{"formula": "Ti2Hf5C7", "sg": "C2/m", "case": "P incorporated on the C sublattice (PC) (site 2 of 4), substitution level 1/21", "xc": "PET-OMat-S (machine-learned potential)", "ΔE_sub [eV]": 0.66}
{"formula": "Ni5U", "sg": "F-43m", "xc": "DFT-HSE06", "calculated HOMO-LUMO gap [eV]": 0.000}
{"formula": "Al2In2PSb3", "sg": "P1", "case": "Te incorporated on the Sb sublattice (TeSb) (site 1 of 3), substitution level 1/12", "xc": "SevenNet-l3i5 (machine-learned potential)", "ΔE_sub [eV]": -0.26}
{"formula": "Ge7Si4C", "sg": "Cm", "case": "neutral Si vacancy (VSi) (site 3 of 4), 36 atoms per supercell, pure elements as reference", "xc": "DFT-PBEsol", "E_form [eV]": 1.63}